Calculated properties

compound & symmetry & system & functional & remark & one third of the trace of the ¹⁰¹Ru hyperfine tensor [MHz] & axial component b of the ¹⁰¹Ru hyperfine tensor (A∥ = A$_{iso}$ + 2b) [MHz] \\
\hline
rutile TiO$_{2}$ & P4$_{2}$/mnm & Ru incorporated on the Ti sublattice (RuTi), charge +1, spin 3/2, about D2h symmetry, nucleus: Ru with 6 O at 1.92 to 1.96 Å, part of the defect and with the most spin & r2SCAN on HSE06 geometries & transition-metal guests' couplings missed their lab check; the orbital term is left out, and may be large & 64.5 & 1.00 \\
monoclinic ZrO2 & P21/c & Ru on Zr's site, charge -3, spin 1/2, about C1 symmetry, nucleus: Ru with 4 O at 1.98 to 2.13 Å and 2 Zr at 2.68 to 2.79 Å, part of the defect and with the most spin & r2SCAN on HSE06 geometries & transition-metal guests' couplings missed their lab check; this charge is never the stable one; the orbital term is left out, and may be large & 52.4 & 29.0 \\